## N on O's site in amorphous InGaZnO4, at an O site originally bonded to In at 2.06 Å, Zn at 2.16 Å, In at 2.21 Å, In at 2.24 Å
DD-PBE0 results
remark: a learned potential made the glass; not checked against measurements, and a related check on crystals missed; one site in one model; includes a lasting rearrangement of the glass
energy of reaction of ½N2 with the oxygen vacancy of charge 0 to give a filled site of charge -1 (Fermi level at the bottom of the conduction band, negative if energetically favourable): 0.19 eV
energy of reaction of ½N2 with the oxygen vacancy of charge +2 to give a filled site of charge -1 (Fermi level at the bottom of the conduction band, negative if energetically favourable): -1.65 eV